First-principles data

| formula | space group | system | method | result | observed |
|---|---|---|---|---|---|
| MoNaNbO$_{6}$ | R3 | - | r²SCAN with independent particles and HSE06's gap | electronic permittivity by independent particles 5.04; Abbe number 16.7; spread of the onset of absorption between polarisations 0.06 eV; absorption coefficient at 589 nm 0.00 per μm | - |
| lithium arsenide | P6$_{3}$/mmc | - | r²SCAN with independent particles and r²SCAN's gap | electronic permittivity by independent particles 6.89; spread of the onset of absorption between polarisations 0.16 eV | - |
| As$_{2}$SSn | Pmn2$_{1}$ | gap: HSE06, wavelength: 589, thickness: 500 | r²SCAN+rVV10 with independent particles and HSE06's gap | electronic permittivity by independent particles 13.96 | - |
| F$_{2}$OP$_{2}$Si | P1 | - | r²SCAN+rVV10 with independent particles and HSE06's gap | electronic permittivity by independent particles 5.38; spread of the onset of absorption between polarisations 1.70 eV; limiting solar efficiency of a film 500 nm thick 31.2 %; absorption coefficient at 589 nm 1.61 per μm | - |
| BaHgO$_{2}$ | R$\bar{3}$m | - | r²SCAN+rVV10 with independent particles and HSE06's gap | electronic permittivity by independent particles 3.59; Abbe number 23.9; spread of the onset of absorption between polarisations 0.38 eV; absorption coefficient at 589 nm 0.00 per μm | - |
| SbOF3 | P-1 | - | r²SCAN+rVV10 with independent particles and HSE06's gap | electronic permittivity by independent particles 2.62; Abbe number 47.9; spread of the onset of absorption between polarisations 0.58 eV; absorption coefficient at 589 nm 0.00 per μm | - |
| niobium pentoxide | P2/m | - | r²SCAN with independent particles and HSE06's gap | electronic permittivity by independent particles 5.56; Abbe number 18.8; spread of the onset of absorption between polarisations 0.06 eV; limiting solar efficiency of a film 500 nm thick 0.0 %; absorption coefficient at 589 nm 0.00 per μm | - |
| beryllium tungstate | I4$_{1}$/amd | - | an independent-particle absorption spectrum (r²SCAN, shifted to HSE06's gap) | electronic permittivity by independent particles 5.77; long-wave birefringence by independent particles 0.076; long-wave refractive index by independent particles 2.40; birefringence at 589 nm, if that lies below the direct gap 0.105; refractive index at 589 nm, if that lies below the direct gap 2.50; spread of the onset of absorption between polarisations 0.09 eV | - |
| Hg2Mo2O7 | P-1 | - | r²SCAN with independent particles and HSE06's gap | electronic permittivity by independent particles 5.27; Abbe number 11.9; spread of the onset of absorption between polarisations 0.23 eV; absorption coefficient at 589 nm 0.00 per μm | - |
| KTlTe3 | C2/c | gap: own, wavelength: 2000, thickness: 500 | r²SCAN+rVV10 with independent particles and r²SCAN+rVV10's gap | electronic permittivity by independent particles 16.32 | - |
| KNbO$_{2}$ | P$\bar{6}$m2 | - | an independent-particle absorption spectrum (r²SCAN, shifted to HSE06's gap) | electronic permittivity by independent particles 7.37; long-wave birefringence by independent particles 0.863; long-wave refractive index by independent particles 2.72; calculated height of the onset of absorption above the band gap 0.51 eV | - |
| RbS$_{2}$Sc | R$\bar{3}$m | - | an independent-particle absorption spectrum (r²SCAN+rVV10, shifted to HSE06's gap) | electronic permittivity by independent particles 5.08; long-wave birefringence by independent particles 0.119; long-wave refractive index by independent particles 2.25; Abbe number 12.8; spread of the onset of absorption between polarisations 0.03 eV; calculated height of the onset of absorption above the band gap 0.92 eV | - |
| germanium telluride | I4mm | - | r²SCAN with independent particles and optB86b-vdW's gap | electronic permittivity by independent particles 51.39; spread of the onset of absorption between polarisations 0.33 eV | GeTe (R3m): electronic permittivity = 36 (295 K) |
| BGaP$_{2}$ | R3m | - | an independent-particle absorption spectrum (r²SCAN, shifted to HSE06's gap) | electronic permittivity by independent particles 8.99; long-wave birefringence by independent particles 0.045; long-wave refractive index by independent particles 3.00; spread of the onset of absorption between polarisations 0.58 eV; calculated height of the onset of absorption above the band gap 1.62 eV | - |
| Hg3Ge3Si5O17 | C2 | - | r²SCAN with independent particles and HSE06's gap | electronic permittivity by independent particles 3.52; spread of the onset of absorption between polarisations 0.29 eV; limiting solar efficiency of a film 500 nm thick 7.7 %; absorption coefficient at 589 nm 0.00 per μm | - |
| S$_{4}$Si | I4$_{1}$/amd | gap: HSE06, wavelength: 589, thickness: 500 | r²SCAN+rVV10 with independent particles and HSE06's gap | electronic permittivity by independent particles 4.56 | - |
| Li$_{4}$P$_{2}$Sr | R$\bar{3}$m | - | r²SCAN+rVV10 with independent particles and HSE06's gap | electronic permittivity by independent particles 6.76; spread of the onset of absorption between polarisations 0.01 eV; absorption coefficient at 589 nm 0.00 per μm | - |
| CuGaCl4 | P-42c | - | r²SCAN+rVV10 with independent particles and HSE06's gap | electronic permittivity by independent particles 3.26; Abbe number 32.8; spread of the onset of absorption between polarisations 0.02 eV; absorption coefficient at 589 nm 0.00 per μm | - |
| LiAlF4 | Cccm | gap: HSE06, wavelength: 589, thickness: 500 | r²SCAN with independent particles and HSE06's gap | electronic permittivity by independent particles 1.74 | - |
| Ge$_{2}$K$_{2}$O$_{7}$Sn$_{2}$ | P$\bar{3}$m1 | - | r²SCAN with independent particles and HSE06's gap | electronic permittivity by independent particles 3.60; Abbe number 16.1; spread of the onset of absorption between polarisations 0.09 eV; absorption coefficient at 589 nm 0.00 per μm | - |
| As$_{2}$Ba$_{2}$OZn$_{2}$ | P$\bar{6}$m2 | - | r²SCAN with independent particles and r²SCAN's gap | electronic permittivity by independent particles 9.81; spread of the onset of absorption between polarisations 0.93 eV | - |
| NiPSc | F$\bar{4}$3m | - | r²SCAN with independent particles and r²SCAN's gap | electronic permittivity by independent particles 15.47; spread of the onset of absorption between polarisations 0.00 eV | - |
| CuNaS | Cmcm | - | r²SCAN+rVV10 with independent particles and HSE06's gap | electronic permittivity by independent particles 5.37; spread of the onset of absorption between polarisations 1.62 eV; limiting solar efficiency of a film 500 nm thick 16.8 %; absorption coefficient at 589 nm 0.00 per μm | - |
| rhombohedral g-carbon nitride | - | - | r²SCAN+rVV10 with independent particles and HSE06's gap | electronic permittivity by independent particles 4.48; Abbe number 20.1; limiting solar efficiency of a film 500 nm thick 3.4 %; absorption coefficient at 589 nm 0.00 per μm | - |